Computed values

1. isolated Ru adatom on W(110) whose top layer contains Sb at a fraction of 1/4: transition-state theory on r2SCAN+rVV10 (remark: not checked against measurements; the adatom is metastable, as it's lower once it enters or rearranges the surface; the adatom is partly embedded, or the surface buckles under it; the added element's arrangement is assumed; the prefactor is assumed, and may be tenfold off; only a scale, as the barrier is under 3 kT) k_ex per path, adatom ↔ surface atom (T = 400 °C) 2.1e+11 s⁻¹
2. Ni [Fm-3m], solute Cd on the (111) surface, unreconstructed, with the B step (close-packed, with a triangular microfacet), on the vicinal (332) surface with terraces 11.3 Å wide, one Cd per 7.3 Å of step, with Cd attached to the step as an adatom: PBEsol local magnetic moment on Cd 0.0 Bohr magnetons
3. a-C:H with a hydrogen content of 36 at.% (simulation cell C96H54), one CO2 molecule, at the bottleneck of one cell, 24-membered C ring, centered 2.03 Å from the nearest atom of the unperturbed glass, shortest contact O–H 1.91 Å: rev-vdW-DF2 on r2SCAN+rVV10 geometries (remark: not checked against measurements; the glass is a bond-switching model; for the intact gas, which may also react with the glass) activation energy for permeation, from the gas phase to the top of the easiest path through the glass 1.06 eV, energy barrier for diffusion along the easiest path through the glass (highest point minus lowest-energy site) 1.47 eV
4. ferroelectric orthorhombic ZrO2, gadolinium incorporated on the zirconium sublattice: DD-RSH-CAM shortest Gd–O separation, defect charge +1 2.15 angstrom, magnitude of the Gd displacement from its lattice site for defect charge +1 0.25 angstrom, shortest Gd–O separation, defect charge -1 2.19 angstrom, magnitude of the Gd displacement from its lattice site for defect charge -1 0.07 angstrom
5. gaseous ScCl3(C2H4), name: trichloro(ethylene)scandium: ωB97X-D3(BJ) E_ZPE 1.557 eV
6. Si-Si bond cleavage in Si(OH)3-SiH2OH (a cluster model of silicon) by F⁻ in aqueous solution, with 3 extra explicit water molecules and 1 M etchant, via an associative route: ωB97M-V/SMD//B3LYP-D4 (remark: this method missed its lab check; the change with temperature is unreliable; a lower path may exist) ΔG‡(80 °C, largest rise from reactants or any earlier minimum) 67.6 kJ mol⁻¹, log₁₀(k_TST/s⁻¹) per bond (80 °C, [etchant] = 1 M) 2.9
7. beta-Si3N4 [P63/m], Se on N's site, on the N site with 3 Si neighbours at a mean 1.73 Å, net spin 0 μB at charge +1 and 1 μB at charge 0, in a metastable form at charge +1: HISS (remark: one charge is never the lowest (negative U); one vibration describes it poorly; such barriers missed their lab check, and real ones can be far lower) classical thermal barrier for hole capture from the 1D configuration-coordinate model, starting charge state 0 0.93 eV
8. bare bixbyite Sc2O3(111), reaction Sc* + CF3COOH(g) → Sc(CF3COO)* + H* (on O) at a top Sc atom (originally bonded to 5 O), 1.67 nm² cell: r2SCAN+rVV10 (remark: not checked against measurements; a state may be metastable) ΔE_rxn for the ligand-uptake step -2.63 eV
9. gaseous CHF2OCH3⁻, doublet, in loosely held pieces, anion of: difluoromethyl methyl ether: ωB97X-D3(BJ) (remark: the ion is at best metastable) net atomic charge of oxygen in the Hirshfeld scheme -0.45 e, Hirshfeld (stockholder) charge of each F atom -0.26 e, Hirshfeld spin population ρ_spin(O) 0.00, Hirshfeld spin density on each fluorine atom 0.00
10. bare Ge(100), with buckled dimers (p(2×2)), etch step (*Ge)2(*GeCl)GeCl → the surface without it + GeCl2(g) (GeCl2 leaving, with its neighbour's Cl; once the site has reacted with 1 Cl2), 1.28 nm² cell: r2SCAN+rVV10 (remark: it's only for a move to another site; other bonds change too; the saddle covers only part of the step; the saddle may be that of another motion) ZPE correction to E_a -0.05 eV
11. the 180° domain wall on (10-10) in wurtzite Al0.796B0.204N, the zigzag inversion boundary IDB*, one random arrangement of 216 sites: PBEsol on r2SCAN+rVV10 geometries (remark: not checked against measurements; the path didn't fully converge) mean ΔE_DW,mig (flat wall, single step) 419 mJ/m²
12. O vacancy near the o-Hf0.5Zr0.5O2(100)/a-SiO2 interface, 5.0 Å into the amorphous SiO2 from interface 1, total charge 0, reaction: Si-Si + a free H atom → Si• + H-Si, or a bridge of H: r2SCAN+rVV10 (remark: one path at one site in one model; may include a change elsewhere in the stack; not checked against measurements) energy of the transition state relative to the neutral site alone and a free H atom -0.14 eV, energy of the final state relative to the neutral site alone and a free H atom -1.68 eV